At the rVV10 level, the point defect As_Se (site 1 of 2) in CuSe2Br (P21/c, monoclinic) (on 1 of 16 sublattice sites) shows a total magnetic moment per cell of 0.993 μB and a largest on-site spin moment of 0.157 μB. At the WC level, the neutral point defect V_Ba in BaMgO2 (P3121, trigonal) (supercell size: 36 atoms) shows a total magnetic moment per cell of 2 μB and a largest on-site spin moment of 0.270 μB. According to DFT-HSE06, the neutral point defect V_P in NaAlPH (P63mc, hexagonal) (supercell size: 72 atoms) (remark: doubtful) has a total magnetic moment per cell of 1 μB. According to DFT-HSE06, the neutral point defect V_P (site 2 of 2) in Ga2Al3P2Sb3 (R3m, rhombohedral) (supercell size: 40 atoms) (remark: doubtful) has a total magnetic moment per cell of 0.500 μB and a largest on-site spin moment of 0.070 μB. At the DFT-PBEsol level, the neutral point defect V_Al in Cu2InAlO4 (Pmma, orthorhombic) (supercell size: 32 atoms) shows a total magnetic moment per cell of 3 μB and a largest on-site spin moment of 0.277 μB. At the DFT-PBEsol level, Cd substituting for Mn in H2MnPCO6 (C2/m) (1 in 4) shows a total magnetic moment per cell of 15 μB and a largest on-site spin moment of 4.327 μB. According to optB88-vdW, Ge substituting for Ta in KTaO3 (C2/m) (1 in 6) has a total magnetic moment per cell of 1 μB and a largest on-site spin moment of 0.688 μB. According to DFT-r2SCAN, the point defect Cl_Se in Tl3VSe4 (I-43m, cubic) (on 1 of 16 sublattice sites) has a total magnetic moment per cell of 1.001 μB and a largest on-site spin moment of 1.210 μB. At the DFT-HSE06 level, Rb substituting for K in K3NaFeCl6 (R-3c) (1 in 12) shows a total magnetic moment per cell of 16 μB and a largest on-site spin moment of 3.693 μB. At the r²SCAN+rVV10 level, the point defect Te_Ga in α-gallium mononitride (on 1 of 18 sublattice sites) shows a total magnetic moment per cell of 1 μB and a largest on-site spin moment of 0.175 μB. According to DFT-HSE06, Zn substituting for Ga (site 2 of 3) in InGaN2 (Pm) (1 in 6) (remark: doubtful) has a total magnetic moment per cell of 0.250 μB and a largest on-site spin moment of 0.099 μB. At the LC-ωPBE level, the point defect Mn_Ir in NaMgIrH6 (F-43m, cubic) (on 1 of 4 sublattice sites) shows a total magnetic moment per cell of 2 μB and a largest on-site spin moment of 2.128 μB. According to DFT-PBEsol, Sb substituting for Te in RbAuTe (P63/mmc) (1 in 8) (remark: doubtful) has a total magnetic moment per cell of 0.327 μB and a largest on-site spin moment of 0.031 μB. At the OFR2 level, a neutral Pd vacancy (site 1 of 5) in CrPd14Te (P4/mmm) (32-atom cell) (remark: doubtful) shows a total magnetic moment per cell of 5.366 μB. At the DFT-PBEsol level, the point defect Cr_Mn in LaMnF5 (C2/c, monoclinic) (on 1 of 4 sublattice sites) (remark: not the ground state) shows a total magnetic moment per cell of 19 μB and a largest on-site spin moment of 4.266 μB. According to PBEsol+D3(BJ), the point defect Ga_Cd in Cu2CdSiS4 (Pmn21, orthorhombic) (on 1 of 4 sublattice sites) (remark: doubtful: the moment doesn't fit the electron count, so bands are partly filled on this k-mesh) has a total magnetic moment per cell of 0.809 μB and a largest on-site spin moment of 0.166 μB.